Computed values

| crystal | space group | case | method | remark | result |
|---|---|---|---|---|---|
| La2Cu2O5 | Pbam | Zr substituting for La (Zr_La), site fraction 1/8 | r2SCAN | - | unit-cell parameter a 5.490 Å; length of lattice vector b 10.55 Å; c lattice constant 3.844 Å; doped-site bond distance d_avg, averaged over the 10 nearest neighbours 2.538 Å; change in cell volume per atom 0.088 % |
| BaMg2CuIn | Fmm2 | - | PBEsol | doubtful: the cell's symmetry or starting geometry may have kept it from a lower structure | unit-cell parameter a 6.497 Å; length of lattice vector b 6.532 Å; c lattice constant 12.23 Å; mean NN distance 2.882 Å; mean separation ⟨d⟩ between copper and its 5 closest neighbors 2.750 Å |
| IrCo6 | P-6m2 | Pd substituting for Co (site 4 of 7), 8.33% Pd | PBEsol | - | unit-cell parameter a 2.561 Å; c lattice constant 28.25 Å; doped-site bond distance d_avg, averaged over the 12 nearest neighbours 2.643 Å; change in cell volume per atom 2.843 % |
| TiCoAl4 | Amm2 | - | r2SCAN | - | unit-cell parameter a 3.824 Å; length of lattice vector b 3.925 Å; c lattice constant 11.40 Å; theoretical density 4.167 g/cm^3; mean NN distance 2.543 Å; shortest interatomic distance 2.438 Å |
| ZrICl | C2/m | - | HSE06+D3 | - | unit-cell parameter a 15.17 Å; length of lattice vector b 3.548 Å; c lattice constant 6.385 Å; theoretical density 5.121 g/cm^3; mean NN distance 2.739 Å; conventional-cell β 106.8 degrees |
| WTi2SiC4 | P3m1 | Cr substituting for W (Cr_W), site fraction 1/4 | r2SCAN | - | unit-cell parameter a 3.253 Å; c lattice constant 10.67 Å; doped-site bond distance d_avg, averaged over the 4 nearest neighbours 1.962 Å; change in cell volume per atom -0.951 % |
| B2 RhIn | - | Si substituting for In (Si_In), 12.5% Si doping | r2SCAN | - | unit-cell parameter a 3.177 Å; doped-site bond distance d_avg, averaged over the 8 nearest neighbours 2.625 Å; change in cell volume per atom -2.546 % |
| SrPbZn2O2S2 | P3m1 | - | rev-vdW-DF2 | - | unit-cell parameter a 3.873 Å; c lattice constant 11.93 Å; theoretical density 5.588 g/cm^3; mean NN distance 2.163 Å; average layer spacing d_avg 11.93 Å |
| ZrNbAlC | P6_3mc | Ga substituting for Al (Ga_Al), site fraction 1/8 | r2SCAN | - | unit-cell parameter a 3.195 Å; c lattice constant 14.29 Å; doped-site bond distance d_avg, averaged over the 12 nearest neighbours 3.068 Å; change in cell volume per atom -0.174 % |
| ordered K1.5Na0.5ZnSn | Pm | - | r2SCAN | - | unit-cell parameter a 6.483 Å; length of lattice vector b 6.087 Å; c lattice constant 6.971 Å |
| Pt2In3 | P-3m1 | Hf substituting for In (Hf_In) (6-fold site), site fraction 1/18 | r2SCAN | - | unit-cell parameter a 4.574 Å; c lattice constant 5.568 Å; doped-site bond distance d_avg, averaged over the 6 nearest neighbours 2.750 Å; change in cell volume per atom 0.287 % |
| CaLa2CrO6 | R-3 | W substituting for Cr (W_Cr), site fraction 1/4 | r2SCAN | - | unit-cell parameter a 5.843 Å; c lattice constant 13.73 Å; doped-site bond distance d_avg, averaged over the 6 nearest neighbours 1.917 Å; change in cell volume per atom 3.109 % |
| 6H-BaRuO3 | P63/mmc | N substituting for O (site 1 of 2), 1 in 18 | r2SCAN | - | unit-cell parameter a 5.722 Å; c lattice constant 14.03 Å; doped-site bond distance d_avg, averaged over the 2 nearest neighbours 1.886 Å; change in cell volume per atom 0.494 % |
| ordered PbSe0.5Te0.5 | P2/m | I substituting for Se (I_Se) (site 2 of 2), site fraction 1/6 | r2SCAN | - | unit-cell parameter a 7.820 Å; length of lattice vector b 4.580 Å; c lattice constant 11.04 Å; doped-site bond distance d_avg, averaged over the 6 nearest neighbours 3.406 Å; change in cell volume per atom 2.728 % |
| TaW3Se8 | P-6m2 | Mo substituting for W (Mo_W) (site 2 of 2), site fraction 1/9 | rev-vdW-DF2 | - | unit-cell parameter a 3.340 Å; c lattice constant 26.02 Å; doped-site bond distance d_avg, averaged over the 6 nearest neighbours 2.552 Å; change in cell volume per atom -0.046 % |
| inverse spinel magnesium indate | Imma | Pb substituting for In (Pb_In) (6-fold site), site fraction 1/8 | r2SCAN | - | unit-cell parameter a 6.295 Å; length of lattice vector b 6.405 Å; c lattice constant 8.904 Å; doped-site bond distance d_avg, averaged over the 6 nearest neighbours 2.264 Å; change in cell volume per atom 2.285 % |